First-principles data

| compound | space group | functional | conduction-band effective mass [mₑ] |
|---|---|---|---|
| trigonal Si$_6$SnGe$_5$ | #157 | DFT-PBE | 0.12 |